W on Hf's site near the interface of amorphous HfO2 on monolayer WSe2 (1.8 Å into the amorphous HfO2 from interface 1, at a site bonded to 5 O) was studied in r²SCAN+rVV10 (remark: one site in one model; a metastable level in HSE06; includes a wider rearrangement of the stack; not converged with the cell's size; the same calculation in HSE06 missed its lab check), where its transition level above valence band of monolayer WSe2 (0/-1) equals 1.31 eV.